Computed values

Hg3ZnSTe3 (R3m) by hybrid DFT (HSE06) => calculated bandgap 0.49 eV
tetragonal RuPt (P4/mmm, #123) by PBEsol+SOC => calculated bandgap 0.00 eV